Q: What does r2SCAN meta-GGA give for O-site P (P(O)) in monoclinic hafnium oxide (No. 14) (charge state -1, at the O site coordinated by 3 Hf at 2.04–2.14 Å)?
A: The average Bader charge of 2 Hf atoms 2.4 Å from the defect center is 2.45 e, the net Bader charge of one hafnium atom located 2.6 Å from the centre of the defect is 2.51 e, the net Bader charge of one oxygen atom located 2.7 Å from the centre of the defect is -1.30 e, the average Bader charge of 3 O atoms 2.8 Å from the defect center is -1.33 e, the net Bader charge of one hafnium atom located 2.9 Å from the centre of the defect is 2.60 e and the average Bader charge of 2 O atoms 2.9 Å from the defect center is -1.35 e.